Calculated properties

hexagonal molybdenum digermanide (space group P6222); PBEsol; bulk modulus 179 GPa
tetragonal Ca7As3O2 (space group I4/mmm); MACE-MPA-0 (machine-learned potential); bulk modulus 47 GPa
copper; r2SCAN; bulk modulus 161 GPa [experiment: bulk modulus = 142 GPa (fcc)]
orthorhombic Fe3Ni (space group Cmmm); PBEsol; bulk modulus 186 GPa
HfTiAs (space group P-62m); PET-OMAD-S (machine-learned potential); bulk modulus 125 GPa
tetragonal B2PN (space group I-42d); GFN1-xTB (tight binding); bulk modulus 243 GPa
rhombohedral K5AuP2 (space group R-3m); HSE06; bulk modulus 22 GPa
trigonal Li2ReCl6 (space group P-31m); LDA (remark: not the ground state); bulk modulus 22 GPa
orthorhombic Ta7Mo (space group Pmmm); MACE-MPA-0 (machine-learned potential); bulk modulus 217 GPa
rhombohedral Sb4Te2S (space group R-3m); r²SCAN+D3(BJ); bulk modulus 31 GPa
rhombohedral As2S2Se (space group R3m); rev-vdW-DF2; bulk modulus 43 GPa
orthorhombic BeHg3SeTe3 (space group Amm2); PBEsol; bulk modulus 47 GPa